Calculations on ordered Cs$_{0.5}$Rb$_{1.5}$CdPb (#6) with HSE12s (remark: doubtful: it includes the strain energy of another functional's geometry) yield an energy of mixing from Cs2CdPb and Rb2CdPb in the Cmcm structure of 0.540 meV/atom. Calculations on CsRbCdPb (Ama2) with HSE12s (remark: doubtful: it includes the strain energy of another functional's geometry) yield an energy of mixing from Cs2CdPb and Rb2CdPb in the Cmcm structure of 0.272 meV/atom.